r2SCAN molecular dynamics run on H-terminated Si(111) (one H per surface Si atom), one impact of a neutral 25 eV Ar atom, incident along the normal, aimed at a point 0.1 Å from the highest Si atom, on a line that passes 0.10 Å from H 1.5 Å above the top and 0.10 Å from Si at the top, slab at 0 K, depths below the host's highest atom, negative above it (remark: one trajectory, not a mean) finished: kinetic energy carried by the projectile 1.2 fs into the trajectory = 25.00 eV, kinetic energy carried by the projectile 7.1 fs into the trajectory = 24.88 eV, kinetic energy carried by the projectile 13 fs into the trajectory = 23.95 eV, kinetic energy carried by the projectile 19 fs into the trajectory = 19.79 eV, kinetic energy carried by the projectile 22.3 fs into the trajectory = 15.29 eV, kinetic energy carried by the projectile 26.4 fs into the trajectory = 11.39 eV
r2SCAN molecular dynamics run on hydroxylated monoclinic HfO2(001), with 7.6 bridging OH per nm², after adding 7.6 HF per nm², one impact of a neutral 25 eV Ar atom, incident along the normal, on a line that passes 1.80 Å from H 0.1 Å above the top and 0.96 Å from F 0.9 Å below the top, slab at 0 K, depths below the host's highest atom, negative above it (remark: the total energy wasn't well conserved; one trajectory, not a mean) finished: kinetic energy carried by the projectile 39.6 fs into the trajectory = 4.01 eV, kinetic energy carried by the projectile 59.1 fs into the trajectory = 0.83 eV, kinetic energy carried by the projectile 130.5 fs into the trajectory = 0.64 eV, kinetic energy carried by the projectile 189.2 fs into the trajectory = 1.05 eV, kinetic energy carried by the projectile 214.9 fs into the trajectory = 1.24 eV, kinetic energy carried by the projectile 263.4 fs into the trajectory = 1.27 eV
r2SCAN molecular dynamics run on β-Si3N4(0001) with 6.0 Si–H bonds and 6.0 NH groups per nm², one impact of a neutral 25 eV Ar atom, incident along the normal, aimed at a point 0.1 Å from the highest Si atom, on a line that passes 0.90 Å from H 1.0 Å above the top and 0.10 Å from Si 0.1 Å below the top, slab at 0 K, depths below the host's highest atom, negative above it (remark: one trajectory, not a mean) finished: kinetic energy carried by the projectile 55.2 fs into the trajectory = 2.08 eV, kinetic energy carried by the projectile 72.6 fs into the trajectory = 2.81 eV, kinetic energy carried by the projectile 89.8 fs into the trajectory = 2.86 eV